| Formula | Space group | Case | Method | Total spin magnetic moment of the cell [Bohr magnetons] | Largest local spin magnetic moment μ_spin [Bohr magnetons] |
|---|---|---|---|---|---|
| Ba3Ca3As2P4 | P-62m, #189 | gallium-on-arsenic substitution, sublattice concentration 1/6 | DFT-r2SCAN | 2 | 0.387 |